Computed values

Within optB88-vdW, a neutral Ca antisite on the Ga site (site 2 of 3) in Ca2Cu3ZnGa4 (P-4m2) (30-atom supercell, referenced to the pure elements) (remark: doubtful: it includes the strain energy of another functional's geometry) is found to have a defect formation enthalpy ΔH_f of 1.03 eV.